Calculated properties

With HSE06, we obtain for a nearest-neighbor N_O–N_O pair in wurtzite ZnO (lowest formation energy configuration for each q) (remark: not checked against measurements) a transition level above the valence band top at a hydrostatic volume change of -1.5% (+2/-1) of 1.795 eV, a transition level above the valence band top at a hydrostatic volume change of +1.5% (+2/-1) of 1.916 eV, a transition level above the valence band top at -2% biaxial strain in the (001) plane (+2/-1) of 1.776 eV, a transition level above the valence band top at +2% biaxial strain in the (001) plane (+2/-1) of 1.967 eV, a transition level above the valence band top at -1% strain under uniaxial stress along [100] in the most favourable orientation (+2/-1) of 1.824 eV and a transition level above the valence band top at +1% strain under uniaxial stress along [100] in the most favourable orientation (+2/-1) of 1.851 eV.